DFT results

We ran B3LYP-D4/C-PCM on the first intermediate in the aqueous cleavage of the Mo-N bond of MoO2(OH)-NHMoO2OH (a cluster model of the oxidised surface of a nitride of Mo) by HO2⁻ (keeping its O-O bond) (3 further explicit waters, etchant at 1 mol/L, a path on which the metal first binds the new group; at this point: with the bond whole and a new group other than water on the metal) and found that its Mo–N(leaving group) distance is 2.163 angstrom. When the gas-phase ligand exchange MoO2I2 + Al(N(CH3)2)3 → MoO2(N(CH3)2)I + Al(N(CH3)2)2I is calculated with ωB97X-D3(BJ), the new Mo–N bond length in the first product is 1.89 angstrom, the Mayer bond order of the first product's new molybdenum–nitrogen bond is 1.06, the Hirshfeld charge of Mo in the first product is 0.81 e, the r(Al–I) for the bond formed in the second product is 2.46 angstrom, the Mayer bond order of the new Al-I bond in the second product is 1.13 and the q(Al) (Hirshfeld, second product) is 0.52 e.